DFT results

compound  symmetry  system  functional  remark  me* [mₑ]
trigonal Sn2GeSeTe2  P3m1  -  WC  doubtful: the gap is so narrow that the bands may be inverted  0.12
trigonal SnTiO4  P312  -  r2SCAN  -  1.62
rhombohedral scandium chloride  R-3  ultrathin sheet, 4-layer-thick film  PBE+D3(BJ)  -  2.25
rhombohedral boron oxide  R-3c  ultrathin sheet, 4-layer-thick film  rev-vdW-DF2  -  0.57
Hf3ZrSe6S2  -  ultrathin sheet  PBEsol  -  0.33
monoclinic GeSn3Si2N8  Pm  -  PBE  -  0.23
MgZnAl4O8  F-43m  -  revPBE+D3  -  0.36
monoclinic Cu4InGaAl2O8  P2/m  -  r2SCAN  -  0.54
Cs2PbGeBr6  I4/m  -  PBE  -  0.20
monoclinic NaLaHfZrO6  Cm  -  PBEsol  doubtful  1.09
orthorhombic Cd3ZnTe2S2  Cmm2  -  LDA  -  0.08
monoclinic MgCdCl4  C2/m  -  PBE+D3  -  0.45
monoclinic MgCd4HgS6  Cm  -  r2SCAN  -  0.16
KLaTi2O6  I-42m  -  PBEsol  -  1.03
monoclinic WMoS3Se  Pm  -  GLLB-SC  doubtful  0.57
orthorhombic Hf2ZrSnO8  Immm  -  LAK  -  0.64
Al5GaPN5  Cm  -  PBEsol  -  0.36
cubic Mg3ZnTe4  P-43m  -  RPBE  -  0.17
orthorhombic ZrTiN2Cl2  Pmm2  ultrathin sheet, 1 layer thick  PBE+D3(BJ)  -  0.32
trigonal Sc2Ge2Se3S2  P-3m1  -  SCAN  -  0.34
trigonal BeZn2S3  P3m1  -  rSCAN  doubtful  0.24
hexagonal Na3I2Br  P-6m2  -  PBEsol  -  0.29
monoclinic W3MoS6O2  Cm  -  r2SCAN  -  0.91
rhombohedral WSTe  R3m  -  PBE+D3(BJ)  -  0.44
orthorhombic Al7GaP2As6  Imm2  -  PBE  -  0.21
orthorhombic Cd4S3Te  Pmm2  -  PBE  -  0.08
monoclinic MgCdZn4O6  Cm  -  vdW-DF-cx  -  0.17
monoclinic SnGe2O6  C2  -  PBEsol  -  0.38
orthorhombic ScHO2  Cmc2_1  -  rev-vdW-DF2  doubtful  1.73
monoclinic Al2HfMoO8  Cm  -  WC  -  1.97
rhombohedral InAlO3  R3c  -  AM05  -  0.28
monoclinic Ga4SeS3  Cm  ultrathin sheet, 3-layer-thick film  PBEsol+D3(BJ)  -  0.18